First-principles data

amorphous InGaZnO<sub>4</sub> quenched at 270 K/ps, H atom (neighbours Zn at 1.61 Å (which has 3 O), Zn at 1.64 Å (2 O); nearest O at 2.93 and 3.04 Å) at an O vacancy holding two H (charge 0; as two H on metals; the missing O was bonded to 3 Zn; nearest metals Zn at 1.6 Å, Zn at 2.1 Å, Zn at 2.3 Å, Zn at 3.1 Å and In at 3.7 Å) | LAK on r2SCAN geometries (remark: such values missed their lab check, which had only other elements; a learned potential made the glass) | electric quadrupole coupling constant C_Q of the ²H nucleus: 0.105 MHz | quadrupolar asymmetry parameter η<sub>Q</sub>: 0.10
a-In–Ga–Zn–O with cation ratio In:Ga:Zn = 1:1:2, H atom (neighbours Zn at 1.53 Å (which has 3 O), In at 1.97 Å (5 O); nearest O at 2.52 and 2.65 Å) at interstitial H (charge -1; as H on metal; nearest metals Zn at 1.5 Å, In at 2.0 Å, In at 3.3 Å, Zn at 3.6 Å and In at 3.7 Å) | LAK on r2SCAN geometries (remark: such values missed their lab check, which had only other elements; a learned potential made the glass; usually not the lowest form at this charge; includes a lasting rearrangement of the glass) | electric quadrupole coupling constant C_Q of the ²H nucleus: 0.112 MHz | quadrupolar asymmetry parameter η<sub>Q</sub>: 0.06
amorphous In-Ga-O with In:Ga = 1:1, H atom (neighbours Ga at 1.68 Å (which has 4 O); nearest O at 2.47 and 2.66 Å) at an O vacancy holding two H (charge 0; as two H on metals; the missing O was bonded to 1 In and 2 Ga; nearest metals Ga at 1.8 Å, In at 2.1 Å, Ga at 2.9 Å, Ga at 3.0 Å and Ga at 3.3 Å) | HSE06 on r2SCAN geometries (remark: such values missed their lab check, which had only other elements; a learned potential made the glass; includes a lasting rearrangement of the glass) | electric quadrupole coupling constant C_Q of the ²H nucleus: 0.049 MHz | quadrupolar asymmetry parameter η<sub>Q</sub>: 0.20
a-In–Ga–Zn–O with cation ratio In:Ga:Zn = 5:1:3, H atom (of a hydroxyl; nearest O at 0.988 and 1.76 Å; its O has In at 2.25 Å (which has 6 O), In at 2.33 Å (5 O), In at 2.42 Å (6 O)) at interstitial H (charge -1; as a hydroxyl; nearest metals Zn at 2.6 Å, In at 2.8 Å, In at 2.9 Å, In at 3.1 Å and In at 3.1 Å) | LAK on r2SCAN geometries (remark: such values missed their lab check, which had only other elements; a learned potential made the glass; metals trap two of the electrons, and in HSE06 such forms are almost never as stable as charge +1; includes a lasting rearrangement of the glass) | electric quadrupole coupling constant C_Q of the ²H nucleus: 0.222 MHz | quadrupolar asymmetry parameter η<sub>Q</sub>: 0.05
amorphous In-Ga-Zn oxide (In:Ga:Zn = 4:2:3), H atom (of a hydroxyl; nearest O at 0.993 and 1.68 Å; its O has Zn at 2.02 Å (which has 4 O), Zn at 2.05 Å (4 O), In at 2.30 Å (6 O)) at interstitial H (charge +1; as a hydroxyl; nearest metals Zn at 2.3 Å, Zn at 2.4 Å, In at 2.7 Å, In at 2.8 Å and Ga at 2.9 Å) | DFT-r2SCAN (remark: such values missed their lab check, which had only other elements; a learned potential made the glass; the structure isn't a minimum in HSE06; includes a lasting rearrangement of the glass) | electric quadrupole coupling constant C_Q of the ²H nucleus: 0.209 MHz | quadrupolar asymmetry parameter η<sub>Q</sub>: 0.05
amorphous In-Ga-Zn oxide (In:Ga:Zn = 2:1:1), H atom (of a hydroxyl; nearest O at 0.973 and 2.35 Å; its O has Ga at 1.94 Å (which has 4 O), Zn at 2.19 Å (5 O), Zn at 2.31 Å (4 O)) at interstitial H (charge +1; as a hydroxyl; nearest metals Zn at 2.4 Å, Ga at 2.5 Å, In at 2.7 Å, Zn at 2.8 Å and Ga at 3.1 Å) | DFT-r2SCAN (remark: such values missed their lab check, which had only other elements; a learned potential made the glass) | electric quadrupole coupling constant C_Q of the ²H nucleus: 0.277 MHz | quadrupolar asymmetry parameter η<sub>Q</sub>: 0.03
amorphous Ga-Zn-O with Ga:Zn = 5:1, H atom (of a hydroxyl; nearest O at 0.969 and 1.99 Å; its O has Ga at 1.96 Å (which has 5 O), Ga at 1.98 Å (5 O)) at interstitial H (charge -1; as a hydroxyl; nearest metals Ga at 2.3 Å, Ga at 2.4 Å, Ga at 2.4 Å, Ga at 2.9 Å and Ga at 3.0 Å) | DFT-r2SCAN (remark: such values missed their lab check, which had only other elements; a learned potential made the glass; metals trap two of the electrons, and in HSE06 such forms are almost never as stable as charge +1) | electric quadrupole coupling constant C_Q of the ²H nucleus: 0.279 MHz | quadrupolar asymmetry parameter η<sub>Q</sub>: 0.04
amorphous Ga-Zn-O with Ga:Zn = 2:1, H atom (neighbours Ga at 1.69 Å (which has 4 O), Ga at 1.76 Å (5 O); nearest O at 2.45 and 2.46 Å) at interstitial H (charge -1; as H on metal; nearest metals Ga at 1.7 Å, Ga at 1.8 Å, Ga at 3.2 Å, Ga at 3.3 Å and Ga at 3.6 Å) | DFT-r2SCAN (remark: such values missed their lab check, which had only other elements; a learned potential made the glass; usually not the lowest form at this charge; includes a lasting rearrangement of the glass) | electric quadrupole coupling constant C_Q of the ²H nucleus: 0.054 MHz | quadrupolar asymmetry parameter η<sub>Q</sub>: 0.63
non-crystalline In<sub>2</sub>O<sub>3</sub>, H atom (of a hydroxyl; nearest O at 1.044 and 1.42 Å; its O has In at 2.14 Å (which has 6 O), In at 2.17 Å (6 O), In at 2.20 Å (5 O)) at interstitial H (charge +1; as a hydroxyl; nearest metals In at 2.5 Å, In at 2.6 Å, In at 2.7 Å, In at 2.7 Å and In at 2.7 Å) | LAK on r2SCAN geometries (remark: such values missed their lab check, which had only other elements; a learned potential made the glass) | electric quadrupole coupling constant C_Q of the ²H nucleus: 0.101 MHz | quadrupolar asymmetry parameter η<sub>Q</sub>: 0.14
amorphous In-Zn-O with In:Zn = 2:1, H atom (neighbours Zn at 1.66 Å (which has 3 O), In at 1.96 Å (4 O); nearest O at 2.45 and 2.47 Å) at interstitial H (charge -1; as H on metal; nearest metals Zn at 1.7 Å, In at 2.0 Å, Zn at 2.7 Å, In at 2.8 Å and In at 3.2 Å) | LAK on r2SCAN geometries (remark: such values missed their lab check, which had only other elements; a learned potential made the glass; usually not the lowest form at this charge) | electric quadrupole coupling constant C_Q of the ²H nucleus: 0.054 MHz | quadrupolar asymmetry parameter η<sub>Q</sub>: 0.45
a-In–Ga–Zn–O with cation ratio In:Ga:Zn = 3:1:1, H atom (neighbours In at 1.86 Å (which has 5 O), In at 2.12 Å (5 O); nearest O at 2.46 and 2.62 Å) at interstitial H (charge -1; as H on metal; nearest metals In at 1.9 Å, In at 2.1 Å, In at 2.9 Å, In at 3.2 Å and In at 3.7 Å) | LAK on r2SCAN geometries (remark: such values missed their lab check, which had only other elements; a learned potential made the glass; usually not the lowest form at this charge; includes a lasting rearrangement of the glass) | electric quadrupole coupling constant C_Q of the ²H nucleus: 0.035 MHz | quadrupolar asymmetry parameter η<sub>Q</sub>: 0.66
amorphous In-Ga-Zn oxide (In:Ga:Zn = 2:1:2), H atom (neighbours In at 1.86 Å (which has 5 O), In at 1.96 Å (5 O); nearest O at 2.63 and 2.71 Å) at interstitial H (charge -1; as H on metal; nearest metals In at 1.9 Å, In at 2.0 Å, Zn at 3.1 Å, Zn at 3.3 Å and Zn at 3.5 Å) | DFT-r2SCAN (remark: such values missed their lab check, which had only other elements; a learned potential made the glass; usually not the lowest form at this charge; includes a lasting rearrangement of the glass) | electric quadrupole coupling constant C_Q of the ²H nucleus: 0.067 MHz | quadrupolar asymmetry parameter η<sub>Q</sub>: 0.07
amorphous Ga-Zn-O with Ga:Zn = 1:1, H atom (neighbours Zn at 1.70 Å (which has 3 O), Ga at 1.82 Å (4 O), Zn at 2.09 Å (3 O); nearest O at 2.44 and 2.45 Å) at an O vacancy holding two H (charge 0; as two H on metals; the missing O was bonded to 2 Ga and 1 Zn; nearest metals Ga at 1.8 Å, Zn at 1.9 Å, Ga at 2.2 Å, Zn at 3.2 Å and Ga at 3.2 Å) | DFT-r2SCAN (remark: such values missed their lab check, which had only other elements; a learned potential made the glass) | electric quadrupole coupling constant C_Q of the ²H nucleus: -0.042 MHz | quadrupolar asymmetry parameter η<sub>Q</sub>: 0.56
amorphous In-Zn-O with In:Zn = 5:1, H atom (of a hydroxyl; nearest O at 1.007 and 1.65 Å; its O has In at 2.24 Å (which has 6 O), In at 2.27 Å (6 O), In at 2.33 Å (6 O)) at interstitial H (charge +1; as a hydroxyl; nearest metals Zn at 2.2 Å, In at 2.5 Å, In at 2.5 Å, Zn at 2.7 Å and In at 2.8 Å) | LAK on r2SCAN geometries (remark: such values missed their lab check, which had only other elements; a learned potential made the glass) | electric quadrupole coupling constant C_Q of the ²H nucleus: 0.172 MHz | quadrupolar asymmetry parameter η<sub>Q</sub>: 0.13
a-In–Ga–Zn–O with cation ratio In:Ga:Zn = 1:3:2, H atom (neighbours Ga at 1.55 Å (which has 3 O); nearest O at 2.49 and 2.52 Å) at an O vacancy holding one H (charge -1; as H on metal; the missing O was bonded to 2 Ga and 1 Zn; nearest metals Zn at 1.2 Å, Ga at 1.8 Å, Ga at 2.2 Å, Zn at 3.1 Å and Zn at 3.6 Å) | DFT-r2SCAN (remark: such values missed their lab check, which had only other elements; a learned potential made the glass; metals trap two of the electrons, and in HSE06 such forms are almost never as stable as charge +1; includes a lasting rearrangement of the glass) | electric quadrupole coupling constant C_Q of the ²H nucleus: 0.076 MHz | quadrupolar asymmetry parameter η<sub>Q</sub>: 0.09
amorphous In-Ga-Zn oxide (In:Ga:Zn = 3:1:2), H atom (neighbours In at 1.85 Å (which has 4 O), In at 1.99 Å (5 O); nearest O at 2.75 and 2.79 Å) at an O vacancy holding one H (charge +1; as H on metal; the missing O was bonded to 2 In, 1 Ga and 1 Zn; nearest metals In at 2.0 Å, In at 2.2 Å, Ga at 2.3 Å, Zn at 2.9 Å and Ga at 3.3 Å) | DFT-r2SCAN (remark: such values missed their lab check, which had only other elements; a learned potential made the glass) | electric quadrupole coupling constant C_Q of the ²H nucleus: 0.058 MHz | quadrupolar asymmetry parameter η<sub>Q</sub>: 0.22
amorphous In-Ga-Zn oxide (In:Ga:Zn = 1:1:4), H atom (of a hydroxyl; nearest O at 0.972 and 1.99 Å; its O has Zn at 2.02 Å (which has 4 O), Zn at 2.27 Å (5 O), In at 2.30 Å (6 O)) at interstitial H (charge -1; as a hydroxyl; nearest metals Zn at 2.5 Å, In at 2.5 Å, Zn at 2.6 Å, Zn at 2.6 Å and In at 2.7 Å) | HSE06 on r2SCAN geometries (remark: such values missed their lab check, which had only other elements; a learned potential made the glass; it may ionize in a larger cell; metals trap two of the electrons, and in HSE06 such forms are almost never as stable as charge +1; includes a lasting rearrangement of the glass) | electric quadrupole coupling constant C_Q of the ²H nucleus: 0.275 MHz | quadrupolar asymmetry parameter η<sub>Q</sub>: 0.01
amorphous Ga2O3, H atom (of a hydroxyl; nearest O at 0.971 and 2.00 Å; its O has Ga at 1.94 Å (which has 5 O)) at interstitial H (charge -1; as a hydroxyl; nearest metals Ga at 2.6 Å, Ga at 2.6 Å, Ga at 2.8 Å, Ga at 2.9 Å and Ga at 3.1 Å) | HSE06 on r2SCAN geometries (remark: such values missed their lab check, which had only other elements; a learned potential made the glass; metals trap two of the electrons, and in HSE06 such forms are almost never as stable as charge +1; includes a lasting rearrangement of the glass) | electric quadrupole coupling constant C_Q of the ²H nucleus: 0.278 MHz | quadrupolar asymmetry parameter η<sub>Q</sub>: 0.05
amorphous In-Zn-O with In:Zn = 1:3, H atom (neighbours Zn at 1.77 Å (which has 3 O), In at 1.87 Å (5 O); nearest O at 2.55 and 2.69 Å) at an O vacancy holding one H (charge +1; as H on metal; the missing O was bonded to 3 In and 1 Zn; nearest metals Zn at 2.0 Å, In at 2.1 Å, In at 2.2 Å, In at 2.7 Å and Zn at 2.8 Å) | DFT-r2SCAN (remark: such values missed their lab check, which had only other elements; a learned potential made the glass) | electric quadrupole coupling constant C_Q of the ²H nucleus: 0.045 MHz | quadrupolar asymmetry parameter η<sub>Q</sub>: 0.62